## ordered Hf₀.₅Zr₀.₅O₂ (Cmmm, No. 65), cadmium at the zirconium position
r2SCAN with HSE06 band edges results
remark: may be too deep; the host's gap may be too narrow; the carriers probably lie mostly on the host's atoms
(−/2−) charge transition level above the VBM: 0.84 eV
(−/2−) charge transition level below the CBM: 4.46 eV

## bare Cu(110), surface Cu atom (bonded to 11 Cu, and to Si of the adsorbate; 1.1 Å below the adsorbate-free surface's top heavy atom) beside the adsorbed product of the step SiH4 → SiH3* + H*, coverage 0.93 per nm²
r2SCAN ΔSCF on r2SCAN+rVV10 geometries results
remark: its lab check passed, but had no case like this; the product may have lower forms
Cu 2p3/2 core-level binding energy relative to E_F (calibrated against one experimental peak): 933.04 eV
copper 2p3/2 core-electron binding energy shift (ΔCEBE) from the same level in the substrate: 0.23 eV
initial-state component of the Cu 2p3/2 binding energy shift with respect to the substrate line: 0.31 eV
core-hole screening contribution to the Cu 2p3/2 BE shift relative to the substrate signal: -0.08 eV

## beryllium selenide (F4̄3m, No. 216), [100] tensile deformation with full transverse and shear relaxation
DFT (r2SCAN) results
remark: past the first instability in r2SCAN
minimum Be–Se distance at maximum stress among atoms that are neighbors in the unstrained crystal: 2.63 angstrom
maximum Be–Se bond length at peak stress (bonds as defined in the unstrained crystal): 2.63 angstrom

## the reaction CH3CH2CH* → CH3CH2C* + H* on Si-terminated HfSi(210) (axes b < c < a)
optB88-vdW//rev-vdW-DF2 results
remark: not checked against measurements
reaction energy for separately adsorbed reactants and products: 0.39 eV

## Y₂O₃ glass, reaction Y-O + NH3 → Y-NH2 + H-O of one molecule with one Y-O bond, for cleavage of one 2.19 Å bond selected for a low transition-state energy, where the attacked Y has 6 O neighbors and the departing O has 3 Y neighbors, with angles of 113° and 124° to the bond at that O
r2SCAN+rVV10 results
remark: this method missed its lab check on reaction energies; a learned potential made the glass; other bonds change too; the search is unsure in glasses with a metal; the attacked bond doesn't fully break; includes a lasting rearrangement of the glass
product-state energy with the free molecule plus empty glass as the zero of energy (negative = more stable): -0.45 eV

## the aqueous oxidation of the Si-Si bond of SiH2(NH2)-SiH3 (a cluster model of silicon-rich nitride) by HO2⁻, 3 further explicit waters, etchant at 1 mol/L, an alternative to the lowest path found, multistep oxidation
DLPNO-CCSD(T)/CBS//B3LYP-D4 plus ωB97M-V/SMD solvation results
remark: this method missed its lab check
activation free energy at 25 °C (largest rise from the reactants or any earlier minimum): 54.1 kJ/mol

## interstitially dissolved O in the subsurface region of NiSi(010) terminated by Ni and Si, lattice axes b < a < c, O coverage 5.2 nm⁻² (3 atoms per cell), most weakly bound adatom in its most stable site between 2.15 and 4.3 Å deep, other adatoms remaining on the surface
RPBE on rescaled rev-vdW-DF2 geometries results
remark: the same calculation in rev-vdW-DF2 missed its lab check on pure metals; metastable, as a structure with a displaced host atom lies lower
energy relative to adsorbed O: 3.18 eV

## atomic H adsorbed on Si-terminated Mo3Si(110) precovered with 5.9 O per nm², 1.35 nm² cell
r2SCAN+rVV10//rev-vdW-DF2 results
remark: the same calculation in rev-vdW-DF2 missed its lab check on clean surfaces
E_f [reference species: H₂(g)]: -0.09 eV
weakening of adsorption relative to the clean surface (positive if weaker): 0.05 eV

## cubic diamond (carbon), substitutional palladium atom, charge -2, spin 1, about C3v symmetry, nucleus: C with 3 C at 1.47 to 1.49 Å and 1 Pd at 1.88 Å, 1.88 Å from the atom with the most spin, mean of 3 alike
PBEsol on HSE06 geometries results
isotropic HFCC for ¹³C: 8.94 MHz
¹³C anisotropic hyperfine parameter b (A∥ = a + 2b): 14.5 MHz
spin density integrated over the atom's Voronoi cell: 0.240 electrons

## the reaction Ru(C2H5)Cp(CO)2* → RuCp(CO)2* + C2H5* on Ru(10-15) precovered with 4.1 C2H5 per nm², 1.69 nm² cell
r2SCAN+rVV10//rev-vdW-DF2 results
remark: the same calculation in rev-vdW-DF2 missed its lab check on clean surfaces' barriers
barrier height from the adsorbed reactant to the transition state: 0.71 eV

## rutile TiO2 (P42/mnm), Mg on Ti's site next to a vacancy of O, charge -1, spin 1/2, about C1 symmetry, nucleus: Mg with 5 O at 1.95 to 2.04 Å, part of the defect, 3.38 Å from the atom with the most spin
PBEsol on HSE06 geometries results
e²qQ/h for ²⁵Mg: 10.8 MHz
spin density integrated over the atom's Voronoi cell: 0.000 electrons

## GaF3(01-12) at its fivefold site, reaction Ga(tfac)2* + F* + Htfac(g) → Ga(tfac)3* + HF(g) (tfac = trifluoroacetylacetonate) at a top Ga atom (originally bonded to 5 F), 2.01 nm² cell
rev-vdW-DF2//r2SCAN+rVV10 results
remark: not checked against measurements; a state may be metastable
reaction energy of the ligand's uptake: 1.05 eV

## Si(110) with adsorbed H covering the rest of the surface, band of the bend of GeH bonded to Ge and two Si (2 modes per cell) at the reacting site before the step Br* + H* → HBr(g) (at two bonded surface atoms (Ge-Br and Ge-H)), cell area 1.3 nm²
DFT (PBEsol) results
remark: not checked against measurements
I_IR per cell (E ⊥ surface): 0.7 km/mol

## tantalum(III) nitride (P6̄m2, No. 187), vacancy-mediated hafnium diffusion, Ta-site substitutional–vacancy pair, vacancy also on the Ta site
RPBE on r2SCAN geometries results
remark: not checked against measurements; activation energies built on it missed their lab check
E_m in the (001) plane: 3.67 eV
E_m (3D), upper bound: 3.84 eV
highest transition-state energy among the impurity hops, referenced to the ground-state impurity–vacancy complex: 2.92 eV

## cleavage of the Si–H bond in Si(SiH₃)₃-H (Si cluster model) by aqueous HF₂⁻, 4 additional explicit waters, etchant concentration 1 mol/L, direct mechanism with no adduct formation, alternative to the lowest-energy path located
ωB97M-V/SMD//B3LYP-D4 results
remark: this method missed its lab check
activation free energy at 25 °C (largest rise from the reactants or any earlier minimum): 88.9 kJ/mol

## transition state for conversion of RuCl₄ and H₂O₂ into Ru(OOH)Cl₃ and HCl by homogeneous vapor-phase protonolysis, reaction path with 2S+1 = 1
ωB97X-D3(BJ) results
remark: spin-contaminated
incipient H–Cl bond distance: 1.51 angstrom
H–Cl Mayer bond order (forming bond): 0.57

## hydroxylated α-Al2O3(0001), with 15.3 bridging OH per nm², reaction O-H* + MoF6 → O-MoF5* + HF (first ligand exchange), 1.37 nm² cell
RPBE//r2SCAN+rVV10 results
remark: r2SCAN+rVV10 missed its lab check on barriers
activation energy (largest minimum-to-saddle rise): 0.18 eV
reverse barrier (largest rise from a minimum to a saddle): 1.24 eV

## HfO2/SiO2 on Si0.5Ge0.5(001) strained to Si, O atom (bonded to 2 Si at 1.60 Å with an angle of 158°; 4.2 Å from the defect's centre; 3.0 Å into the amorphous SiO2 from the SiO2/HfO2 interface nearest the channel's upper face) at a Si dangling bond (backed by two Si and one Ge) with added F (charge 0; 0.2 Å into the amorphous SiO2 from the Si0.5Ge0.5/SiO2 interface at the channel's upper face) in a stack
r2SCAN ΔSCF on HSE06 geometries results
remark: atoms' shifts narrowly missed their lab check; one small model of the interface; the alloy is an ordered stand-in
O 1s core-level shift relative to the mean binding energy inside the defect-free amorphous SiO₂ on the channel's upper face: -0.11 eV

## Ge on Si's site near the interface of SiO2 on Si0.75Ge0.25(001) strained to Si, 3.3 Å into the amorphous SiO2 from interface 2, at a site bonded to 4 O, Fermi level at the VBM of Si0.75Ge0.25, against Ge and Si
DFT (r2SCAN) results
remark: one site in one model; not checked against measurements
defect formation energy in charge state 0: 3.77 eV

## an extra Y atom in phosphosilicate glass with one P to eight Si, charge +3, Fermi level at mid-gap, mean over cells' lowest sites
PBEsol on r2SCAN geometries results
remark: not checked against measurements; the glass is a bond-switching model
heat of solution relative to bulk Y: -0.50 eV
E_sol (ref. free Y atom): -5.11 eV

## reaction HfCpCl3* → HfCpCl2* + Cl* on Hf/N-terminated HfN(100)
harmonic transition-state theory on RPBE//rev-vdW-DF2 results
log₁₀ of the forward rate constant k_f (s⁻¹) at 200 °C: 9.5
log₁₀ of the forward rate constant k_f (s⁻¹) at 300 °C: 10.0
log₁₀ of the forward rate constant k_f (s⁻¹) at 400 °C: 10.4
log10 of the reverse rate constant in s⁻¹ at 300 °C, per site at unit coverages: 5.3
log10 of the reaction probability per gas-surface collision at 300 °C: 0.0

## the gas-phase abstraction Hf(CH3O)4 + NH2 → Hf(CH3O)3(HCHO) + NH3
r2SCAN-D4//ωB97X-D3(BJ) results
remark: the same calculation in ωB97M-V missed its lab check on activation energies
H(TS) − H(separated reactants) at 298 K on the doublet (S = 1/2) surface: -45.0 kJ/mol

## IrTa (Pmma, No. 51)
LAK results
remark: not checked against measurements; the lattice has imaginary phonons at 295 K in one or more functionals
S_F, summed over both spins: 34.2 Å⁻²
v_F (Fermi-surface average): 5.34 ×10⁵ m/s
g(E_F), electronic density of states per atom at the Fermi level: 0.712 states/(eV atom)

## substitutional N on the Si sublattice with added H, close to the interface of SiO₂ on Si(001) (model 2), at a depth of 0.8 Å in amorphous SiO₂ from interface 1
DFT (r2SCAN) results
remark: one site in one model; includes a wider rearrangement of the stack; its rebonding leaves an atom further out short of a bond; its depth differs with its charge; not checked against measurements
binding energy ΔE_b at E_F − E_V(Si) = 0 (reference: H interstitial 7.0 Å into the Si, positive for a bound state): 2.20 eV
binding energy E_b vs. H_i located 7.0 Å into the Si (E_F at mid-gap of Si, positive = bound): 2.96 eV